Compound & System & Functional & Remark & Infrared intensity (per cell, field normal to the surface) [km/mol] \\
\hline
amorphous SiO$_{2}$ surface model (OH coverage = 4.1 nm⁻²) & band of the bend of OH bonded to Si (mixed with the antisymmetric Si-O stretch of O bonded to two Si; the higher in wavenumber of 2 such; one mode per cell) at the reacting site before the step O-H* + O-SiH3* → (O)2SiH2* + H2 (earlier: SiH3(NiPr2) binds at O-H and loses NiPr2 as HNiPr2), 1.5 nm² cell & DFT (PBEsol) & not checked against measurements; one small patch, and a learned potential made the glass & 35 \\